DFT results

MACE-MPA-0 (machine-learned potential) predicts that the (100) surface of MoP2 (space group C2/m) (7.4 Å film) has a surface energy σ of 1.5 J/m^2.
PET-MAD-S 1.6 (machine-learned potential) gives the (11-20) surface of Pb3Sn2S4Se (space group R3m) (8.5 Å film) a surface energy σ of 0.2 J/m^2.
PW91 gives the (10-10) surface of wurtzite ZnO (space group P63mc) (11.2 Å film) (remark: doubtful: it includes the strain energy of another functional's geometry) a surface energy σ of 1.1 J/m^2.
PET-OMAD-S (machine-learned potential) predicts that the (100) surface of In2GaP3 (space group Imm2) (4.0 Å film) has a surface energy σ of 0.6 J/m^2.
BLYP predicts that Ge2N4Si (010) (space group P21/m) (7.6 Å film) (remark: doubtful: it includes the strain energy of another functional's geometry) has a surface energy σ of 1.9 J/m^2.
PET-OMat-S (machine-learned potential) predicts that a (11-20)-oriented surface of gallium vanadium carbide (GaVC2) (space group R3m) (4.9 Å film) has a surface energy σ of 1.7 J/m^2.
PET-OMAD-S (machine-learned potential) predicts that a (11-20)-oriented surface of gallium aluminum oxide (GaAlO3) (space group R-3) (4.9 Å film) has a surface energy σ of 1.7 J/m^2.
DFT-r2SCAN gives GeSSnTe (11-20) (space group R3m) (8.3 Å film) (remark: doubtful: it includes the strain energy of another functional's geometry) a surface energy σ of 0.1 J/m^2.
PET-MAD-S 1.6 (machine-learned potential) gives the (11-20) surface of NaNbSeS (space group P-6m2) (6.8 Å film) a surface energy σ of 1.1 J/m^2.
DFT-PBE predicts that ordered PbS0.5Se0.5 (11-20) (space group R-3m) (8.5 Å film) (remark: doubtful: it includes the strain energy of another functional's geometry) has a surface energy σ of 0.3 J/m^2.
SevenNet-0 (machine-learned potential) gives a (010)-oriented surface of TaNbW2Mo2 intermetallic (space group Amm2) (6.8 Å film) a surface energy σ of 2.9 J/m^2.
MACE-MPA-0 (machine-learned potential) predicts that CdClNZn (11-20) (space group R3m) (6.9 Å film) has a surface energy σ of 0.3 J/m^2.
DFT-PBEsol predicts that a (010)-oriented surface of ruthenium tungsten oxide (RuWO5) (space group Amm2) (3.9 Å film) has a surface energy σ of 0.6 J/m^2.
MACE-MPA-0 (machine-learned potential) gives a (010)-oriented surface of Pb2O3 (dilead trioxide) (space group Cmcm) (5.5 Å film) a surface energy σ of 0.3 J/m^2.
PET-OMat-S (machine-learned potential) gives a (0001)-oriented surface of ScAu3 intermetallic (space group P63/mmc) (9.6 Å film) a surface energy σ of 1.0 J/m^2.
PET-MAD-S 1.6 (machine-learned potential) predicts that a (010)-oriented surface of tantalum vanadium oxide (TaVO5) (space group P21/m) (7.5 Å film) has a surface energy σ of 0.6 J/m^2.
DFT (LDA) predicts that a (110)-oriented surface of Ta2O5 (ditantalum pentoxide) (space group Cmmm) (11.0 Å film) has a surface energy σ of 0.9 J/m^2.
PET-OMat-S (machine-learned potential) predicts that the (100) surface of WGeSi (space group I4mm) (6.6 Å film) has a surface energy σ of 2.2 J/m^2.
DFT-PBEsol predicts that the (100) surface of MgHg2Te3 (space group I-4m2) (9.2 Å film) has a surface energy σ of 0.2 J/m^2.
PBE+D4 gives the (110) surface of rock-salt InN (space group Fm-3m) (21.4 Å film) (remark: doubtful: it includes the strain energy of another functional's geometry) a surface energy σ of 1.9 J/m^2.
revPBE predicts that the (11-20) surface of GaAlNP (space group P3m1) (8.6 Å film) (remark: doubtful: it includes the strain energy of another functional's geometry) has a surface energy σ of 0.0 J/m^2.
PET-OMAD-S+D3(BJ) (machine-learned potential) gives ordered Sc0.5Ga0.5N (11-20) (space group P3m1) (6.7 Å film) a surface energy σ of 1.8 J/m^2.
AM05 gives a (100)-oriented surface of MgO (magnesium monoxide) (space group P42/mnm) (11.1 Å film) (remark: doubtful: it includes the strain energy of another functional's geometry) a surface energy σ of 1.0 J/m^2. In the lab, MgO (Fm-3m) shows a surface energy of 1.2 J/m² ((100) face, fracture energy, fracture experiments).
MACE-MPA-0 (machine-learned potential) gives the (11-20) surface of CoNi2Si6 (space group P-3m1) (3.8 Å film) a surface energy σ of 1.4 J/m^2.